DFT results

r2SCAN gives an O atom (bonded to 1 In, 1 Ga and 2 Zn; 3.51 Å from the defect) at interstitial H (charge -1; as a hydroxyl; nearest metals Zn at 2.4 Å, Zn at 2.4 Å, Zn at 2.5 Å, Zn at 2.5 Å and Ga at 2.6 Å) in low-density a-InGaZnO4 model with ρ = 4.75 g·cm⁻³ (remark: not checked against measurements; a learned potential made the glass; it may ionize in a larger cell; metals trap two of the electrons, and in HSE06 such forms are almost never as stable as charge +1; without the cell's charged background, about 0.2 eV higher per unit of positive charge; with the core hole its sign may differ) an initial-state O 1s core-level binding energy shift relative to the O average in the defect-free film of 0.36 eV and an initial-state O 1s core-level binding energy shift relative to the same atom in the defect-free structure of -0.45 eV.